Formula, Space group, Case, Method, Remark, Result
Al₂MoO₆, P4₂/mnm, -, PET-MAD-S 1.6 (machine-learned potential), -, K_0 226 GPa
TiGeO₄, Cmmm, "neutral Ti on the Ge site (Ti_Ge), 24-atom supercell", r2SCAN, -, "avg. 1NN radial relaxation around the defect (+ outward, − inward) 0.047 Å; max. displacement of host atoms 0.063 Å"
Ti₂Mo₂C₃, R3̄m, -, r2SCAN, -, length of lattice vector a 3.018 Å; lattice parameter c 29.44 Å
LaAg₂Zn, R3̄m, "(101̄0) facet, 7.9 Å slab", HSEsol+SOC, -, density of states within about 0.2 eV of the Fermi energy 0.599 states/eV per atom
Sc2InN3, Pmmn, "(100) surface, 9.6 Å film", r²SCAN+D3(BJ)+SOC, -, IP 4.07 eV
Ti6PtNiSi8, Pm, "neutral Ni-on-Si antisite (site 7 of 8), 32-atom cell, from the pure elements", optB86b-vdW, doubtful: it includes the strain energy of another functional's geometry, formation energy E_f -0.17 eV
Ag₂ZnSiO₄, I4̄, "(100) facet, 7.4 Å slab", MACE-MPA-0+D3(BJ) (machine-learned potential), -, surface energy per unit area 1.05 J/m2
HfZrPtSe₆, Cm, "Cr substituting for Pt (Cr_Pt), 16.7% Cr doping", DD-r²SCANH, "doubtful: the k-mesh, or the interpolation on it, may be too coarse", M_tot per cell 2 Bohr magnetons